First-principles data

formula & space group & system & method & remark & result \\
\hline
Ir$_3$O$_8$ & R$\bar{3}$, rhombohedral & - & r²SCAN & - & E$_f$ -0.6 eV atom⁻¹ \\
CaLaGaSiN$_4$ & I$\bar{4}$, tetragonal & - & HSE & - & E$_f$ -1.1 eV atom⁻¹ \\
caesium tetrafluoroargentate(III) (CsAgF$_4$) & Cmc2$_1$, orthorhombic & - & r²SCAN & - & E$_f$ -1.9 eV atom⁻¹ \\
Co$_3$Al$_3$Si (11$\bar{2}$3) & R$\bar{3}$m, rhombohedral & - & r²SCAN & - & surface energy 2.0 J/m2 \\
CsCaAs & P4/nmm, tetragonal & - & r2SCAN+rVV10 & - & mean atomic volume 36 A^3/atom \\
AlSbTe$_3$ & P$\bar{3}$m1, trigonal & - & rev-vdW-DF2 & - & mass per unit volume 5.32 g/cm^3; E$_{compound}$ − E$_{competing}$ phases 51 meV per atom \\
Sr$_2$V$_3$O$_9$ (010) & Cc, monoclinic & - & r2SCAN+U & - & E$_{ad}$ of H$_2$O on a metal(loid) cation -1.01 eV; E$_{ad}$ of NH$_3$ on a metal(loid) cation -0.96 eV; H$_2$O adsorption energy minus NH$_3$ adsorption energy on a metal/metalloid cation -0.05 eV \\
antiperovskite Co$_3$ZnN & - & spin-unpolarized & r²SCAN & - & mass per unit volume 8.53 g/cm^3; crystal binding energy relative to isolated atoms 4.02 eV atom⁻¹; electronic density of states at the Fermi level N(E$_F$) 1.162 per eV per atom \\
Tl$_2$ZnO$_2$ & Ibam, orthorhombic & - & HSE & - & theoretical band gap 1.1 eV \\
Zr$_2$Mn$_3$Ge & P6$_3$/mmc, hexagonal & - & r²SCAN & - & shear modulus 81 GPa; elastic modulus 189 GPa \\
CsPrBr$_4$ (100) & P4/nbm, tetragonal & against: GaAs & r2SCAN+rVV10 & about 1.3 eV less on a face of like energy; 4f levels left out & depth of the valence band maximum below the vacuum level in semilocal DFT 7.47 eV; depth of the conduction band minimum below the vacuum level in semilocal DFT 4.43 eV \\
Fe$_6$AlSn & P4/mmm, tetragonal & - & r²SCAN & - & mass per unit volume 7.69 g/cm^3; E$_{compound}$ − E$_{competing}$ phases 86 meV per atom; crystal binding energy relative to isolated atoms 4.37 eV atom⁻¹; electronic density of states at the Fermi level N(E$_F$) 0.50 per eV per atom \\
Lu$_3$Mg$_2$GaGe$_2$O$_{12}$ & P1, triclinic & - & r²SCAN & - & E$_f$ -2.9 eV atom⁻¹ \\
MnRuIrSn & F$\bar{4}$3m, cubic & - & r²SCAN & - & largest atomic magnetic moment 3.92 Bohr magnetons; volume magnetization μ$_{0M}$ 0.00 T; magnitude of the spin polarisation P at the Fermi energy 0.00 %; ferromagnetic stabilization energy relative to the lowest competing magnetic order -17 meV per magnetic atom \\
LiOH·H$_2$O & C222$_1$, orthorhombic & - & r2SCAN+rVV10 & - & bulk modulus 42 GPa \\
UCoGa$_5$ (001) & P4/mmm, tetragonal & another cut of the same face & r²SCAN & - & surface energy 1.6 J/m2 \\